First-principles data

the gas-phase ligand exchange Ir(MeCp)(cod) + Al(CH3)3 → Ir(CH3)(cod) + Al(MeCp)(CH3)2, cod: 1,5-cyclooctadiene by ωB97X-D3(BJ) => ΔrS(298 K, 1 bar) 20.7 J/(mol K), reaction zero-point energy change ΔE_ZPE -1.1 kJ mol⁻¹
hydroxylated monoclinic ZrO2(-111) facet bearing 4.5 bridging OH groups per square nanometer, reaction [C5H7O2]* + MoO2Cl2 → Cl* + [C5H7O2]MoO2Cl* at a full inhibitor layer of acetylacetone (enol) (bound by Hacac + OH* → C5H7O2* + H2O; 3.0 per nm²), supercell area of 1.33 nm² by r²SCAN+rVV10 (remark: an unconfirmed saddle) => net Bader charge of the reacting Zr atom at the TS 2.65 e, net Bader charge of the reacting O atom at the TS -1.23 e, net Bader charge of the reacting Mo atom at the TS 2.62 e, net Bader charge of the reacting Cl atom at the TS -0.66 e